Calculated properties

[r²SCAN+SOC] Cs2U2O7 (cesium diuranate) (space group #12), hole carriers (remark: The undoped crystal's own electrons and holes change the coefficient by 10 μV/K or more up to 10¹⁸ per cm³ at 900 K, and the second set's often at heavier doping and lower temperature too. Those values hang on the gap, and on giving electrons and holes the same relaxation time. r2SCAN usually makes a gap too narrow. HSE06 gives these bands a gap of 2.96 eV): Seebeck coefficient at 300 K and a carrier concentration of 1e+18 cm⁻³ = 610 μV/K, Seebeck coefficient at 300 K and a carrier concentration of 1e+19 cm⁻³ = 413 μV/K, Seebeck coefficient at 300 K and a carrier concentration of 1e+20 cm⁻³ = 223 μV/K, Seebeck coefficient at 300 K and a carrier concentration of 1e+21 cm⁻³ = 68 μV/K
[DFT-r2SCAN] CuGeON (space group Pmc21), at 600 K: lattice thermal conductivity κL in the a direction = 12 W m-1 K-1, lattice thermal conductivity along [010] = 9.9 W m-1 K-1, c-axis phonon thermal conductivity kph = 10 W m-1 K-1
[HSE06+SOC] CuCdAlS3 (space group #8), hole carriers: Seebeck coefficient at 600 K and a carrier concentration of 1e+18 cm⁻³ = 659 μV/K, Seebeck coefficient at 600 K and a carrier concentration of 1e+19 cm⁻³ = 460 μV/K, Seebeck coefficient at 600 K and a carrier concentration of 1e+20 cm⁻³ = 262 μV/K, Seebeck coefficient at 600 K and a carrier concentration of 1e+21 cm⁻³ = 80 μV/K
[DFT-r2SCAN] Ca6SeS5 (space group #12): strongest IR peak position = 223 cm-1, highest infrared intensity among the vibrational modes = 1524 km/mol, summed IR intensity ΣI_IR = 5085 km/mol, max. polar LO freq. = 339 cm-1